First-principles data

At the ωB97X-D3(BJ) level, gaseous IrCl(PF3)⁺ (doublet, cation of: chloro(trifluorophosphine)iridium) shows a Hirshfeld charge on Ir of 0.47 e, a Hirshfeld charge on Cl of 0.08 e, a sum of Hirshfeld atomic charges over the PF₃ ligand of 0.44 e, a Hirshfeld spin on Ir of 0.83, a Hirshfeld spin on Cl of 0.18 and a Hirshfeld spin population on the trifluorophosphine ligand of -0.01.
According to ωB97X-D3(BJ), gaseous Ir(Me-amd)⁻ (doublet, rearranged, anion of: (N,N'-dimethylacetamidinato)iridium) has a Hirshfeld charge on Ir of -0.47 e and a Hirshfeld spin on Ir of 0.99.
According to ωB97X-D3(BJ), gaseous IrF3Cl⁻ (triplet, anion of: chlorotrifluoroiridium) has a Hirshfeld charge on Ir of 0.26 e, a least positive Hirshfeld partial charge among the fluorine atoms of -0.36 e, a most positive Hirshfeld charge on a single F atom of -0.27 e, a Hirshfeld charge on Cl of -0.36 e, a Hirshfeld spin on Ir of 1.57 and a lowest Hirshfeld spin population on a single F atom of 0.05.
According to ωB97X-D3(BJ), gaseous Ir(PF3)2 (name: bis(trifluorophosphine)iridium) has a Hirshfeld charge on Ir of -0.07 e, a Hirshfeld charge on each trifluorophosphine ligand of 0.04 e, a Hirshfeld spin on Ir of 0.68 and a Hirshfeld spin population on each trifluorophosphine ligand of 0.17.
At the ωB97X-D3(BJ) level, gaseous Ir(thd)⁻ (doublet, anion of: (2,2,6,6-tetramethyl-3,5-heptanedionato)iridium) (remark: a ground state's spin is unsure) shows a Hirshfeld charge on Ir of -0.44 e, a Hirshfeld charge on the 2,2,6,6-tetramethyl-3,5-heptanedionato ligand of -0.55 e, a Hirshfeld spin on Ir of 0.95 and a Hirshfeld spin population on the 2,2,6,6-tetramethyl-3,5-heptanedionato ligand of 0.05.
At the ωB97X-D3(BJ) level, gaseous Ir(O2CH)2⁺ (triplet, cation of: bis(formato)iridium) shows a Hirshfeld charge on Ir of 0.80 e, a Hirshfeld charge on each formato ligand of 0.10 e, a Hirshfeld spin on Ir of 1.78 and a Hirshfeld spin population on each formato ligand of 0.11.
At the ωB97X-D3(BJ) level, gaseous IrCp(PF3) (name: (cyclopentadienyl)(trifluorophosphine)iridium) (remark: a ground state's spin is unsure) shows a Hirshfeld charge on Ir of -0.03 e, a cyclopentadienyl Hirshfeld charge q(Cp) of 0.05 e, a sum of Hirshfeld atomic charges over the PF₃ ligand of -0.03 e, a Hirshfeld spin on Ir of 1.47, a total Hirshfeld spin population of the C5H5 fragment of 0.38 and a Hirshfeld spin population on the trifluorophosphine ligand of 0.15.
According to ωB97X-D3(BJ), gaseous IrHF⁻ (triplet, anion of: fluorohydridoiridium) has a Hirshfeld charge on Ir of -0.38 e, a Hirshfeld charge on H of -0.19 e, a Hirshfeld charge on F of -0.43 e, a Hirshfeld spin on Ir of 1.90, a Hirshfeld spin on H of 0.02 and a Hirshfeld spin on F of 0.08.
At the ωB97X-D3(BJ) level, gaseous Ir(C5Me5)(CO)2⁺ (doublet, cation of: dicarbonyl(pentamethylcyclopentadienyl)iridium) shows a Hirshfeld charge on Ir of 0.18 e, a Hirshfeld charge on the pentamethylcyclopentadienyl ligand of 0.60 e, a Hirshfeld charge on each CO ligand of 0.11 e, a Hirshfeld spin on Ir of 0.41, a Hirshfeld spin population on the pentamethylcyclopentadienyl ligand of 0.36 and a Hirshfeld spin population on each CO ligand of 0.11.
According to ωB97X-D3(BJ), gaseous IrHF3⁺ (singlet, cation of: trifluorohydridoiridium) has a Hirshfeld charge on Ir of 0.95 e, a Hirshfeld charge on H of 0.14 e and a Hirshfeld atomic charge of each F of -0.03 e.
According to ωB97X-D3(BJ), gaseous IrCp(OH2)⁻ (quartet, in loosely held pieces, anion of: aqua(cyclopentadienyl)iridium) has a Hirshfeld charge on Ir of -0.39 e and a Hirshfeld spin on Ir of 2.48.
According to ωB97X-D3(BJ), gaseous Ir(hfac)(CO)⁺ (doublet, cation of: carbonyl(hexafluoroacetylacetonato)iridium) has a Hirshfeld charge on Ir of 0.63 e, a Hirshfeld charge on the hexafluoroacetylacetonato ligand of 0.15 e, a Hirshfeld charge on the CO ligand of 0.22 e, a Hirshfeld spin on Ir of 0.99, a Hirshfeld spin population on the hexafluoroacetylacetonato ligand of 0.01 and a Hirshfeld spin population of the CO ligand of 0.00.
According to ωB97X-D3(BJ), gaseous Ir(iPr-amd)(CO)⁺ (doublet, cation of: carbonyl(N,N'-diisopropylacetamidinato)iridium) has a Hirshfeld charge on Ir of 0.32 e, a Hirshfeld charge on the N,N'-diisopropylacetamidinato ligand of 0.58 e, a Hirshfeld charge on the CO ligand of 0.10 e, a Hirshfeld spin on Ir of 0.61, a Hirshfeld spin population on the N,N'-diisopropylacetamidinato ligand of 0.39 and a Hirshfeld spin population of the CO ligand of -0.01.
At the ωB97X-D3(BJ) level, gaseous IrI2 (name: iridium diiodide) shows a Hirshfeld charge on Ir of 0.12 e, a Hirshfeld atomic charge of each I of -0.06 e, a Hirshfeld spin on Ir of 2.27 and a Hirshfeld spin population per I atom of 0.37.
According to ωB97X-D3(BJ), gaseous IrI(CO)3⁺ (doublet, cation of: tricarbonyliodoiridium) has a Hirshfeld charge on Ir of 0.19 e, a Hirshfeld charge on I of 0.20 e, a lowest carbonyl ligand Hirshfeld charge q(CO) of 0.20 e, a most positive Hirshfeld charge on a single CO ligand of 0.21 e, a Hirshfeld spin on Ir of 0.52 and a Hirshfeld spin on I of 0.44.
According to ωB97X-D3(BJ), gaseous IrO(OH)2⁻ (singlet, anion of: dihydroxooxoiridium) (remark: a ground state's spin is unsure) has a Hirshfeld charge on Ir of 0.03 e, a Hirshfeld charge on the terminal O atom bonded to the central Ir of -0.41 e and a net Hirshfeld charge per coordinated OH group of -0.31 e.
According to ωB97X-D3(BJ), gaseous Ir(SiH3)(CO)2⁻ (doublet, anion of: dicarbonyl(silyl)iridium) has a Hirshfeld charge on Ir of -0.27 e, a net Hirshfeld charge of the SiH3 fragment of -0.29 e, a Hirshfeld charge on each CO ligand of -0.22 e, a Hirshfeld spin on Ir of 0.42, a Hirshfeld spin population of the silyl group of 0.11 and a Hirshfeld spin population on each CO ligand of 0.23.
At the ωB97X-D3(BJ) level, gaseous IrCp(CO)(NH3)⁻ (doublet, in loosely held pieces, anion of: ammine(carbonyl)(cyclopentadienyl)iridium) shows a Hirshfeld charge on Ir of -0.13 e and a Hirshfeld spin on Ir of 0.70.
At the ωB97X-D3(BJ) level, gaseous IrCp(SMe2)⁻ (doublet, anion of: (cyclopentadienyl)(dimethyl sulfide)iridium) shows a Hirshfeld charge on Ir of -0.25 e, a cyclopentadienyl Hirshfeld charge q(Cp) of -0.55 e, a Hirshfeld charge on the dimethyl sulfide ligand of -0.20 e, a Hirshfeld spin on Ir of 0.72, a total Hirshfeld spin population of the C5H5 fragment of 0.15 and a Hirshfeld spin population on the dimethyl sulfide ligand of 0.13.
According to ωB97X-D3(BJ), gaseous IrCp(C2Me2)(CO)⁺ (doublet, cation of: (2-butyne)(carbonyl)(cyclopentadienyl)iridium) has a Hirshfeld charge on Ir of 0.22 e, a cyclopentadienyl Hirshfeld charge q(Cp) of 0.38 e, a Hirshfeld charge on the 2-butyne ligand of 0.28 e, a Hirshfeld charge on the CO ligand of 0.12 e, a Hirshfeld spin on Ir of 0.50 and a total Hirshfeld spin population of the C5H5 fragment of 0.23.
According to ωB97X-D3(BJ), gaseous IrCl(CO)2⁺ (doublet, cation of: dicarbonylchloroiridium) has a Hirshfeld charge on Ir of 0.48 e, a Hirshfeld charge on Cl of 0.02 e, a lowest carbonyl ligand Hirshfeld charge q(CO) of 0.24 e, a most positive Hirshfeld charge on a single CO ligand of 0.25 e, a Hirshfeld spin on Ir of 0.77 and a Hirshfeld spin on Cl of 0.19.
At the ωB97X-D3(BJ) level, gaseous IrCl(NH2)⁻ (triplet, anion of: amidochloroiridium) shows a Hirshfeld charge on Ir of -0.24 e, a Hirshfeld charge on Cl of -0.47 e, a stockholder (Hirshfeld) charge on the amido ligand of -0.28 e, a Hirshfeld spin on Ir of 1.75, a Hirshfeld spin on Cl of 0.07 and a Hirshfeld spin population on the NH2 ligand of 0.17.